Simulation summary

1. orthorhombic KHgI3 (No. 33): r2SCAN+rVV10 frequency of the lowest-lying optic mode at the zone centre 5 cm^-1, maximum zone-center phonon frequency with LO-TO splitting 154 cm^-1
2. melilite-type Ba2CuGe2O7: r2SCAN+U frequency of the lowest-lying optic mode at the zone centre 51 cm^-1
3. triclinic Gd3Y13O24 (No. 1): r2SCAN frequency of the lowest-lying optic mode at the zone centre 104 cm^-1
4. RbHg2Br5 (P21/m): r2SCAN+rVV10 frequency of the lowest-lying optic mode at the zone centre 18 cm^-1, maximum zone-center phonon frequency with LO-TO splitting 253 cm^-1